| Crystal | Case | Method | Remark | lg of the substrate-to-substrate uptake rate ratio, W(110) divided by SiO$_2$, T = 150 °C | lg of the substrate-to-substrate uptake rate ratio, W(110) divided by SiO$_2$, T = 250 °C | lg of the substrate-to-substrate uptake rate ratio, W(110) divided by SiO$_2$, T = 350 °C |
|---|---|---|---|---|---|---|
| clean W(110) surface versus an a-SiO$_2$ surface with 4.1 OH groups per nm² | initial uptake of (cyclopentadienyl)tris(dimethylamido)hafnium after the inhibitor N,N-dimethylaniline (100 Pa; a layer with a one-molecule gap in each cell wherever it stays), precursor pressure at the surface 10 Pa | transition-state theory on r2SCAN+rVV10 (no better than guessing on published processes) | this method missed its lab check on sticking probabilities; first steps on ideal surfaces, not a film's selectivity; one patch of a glass that a learned potential made; the slab has a lower form; this approach missed its lab check on selectivity | 0.0 | 0.0 | 0.0 |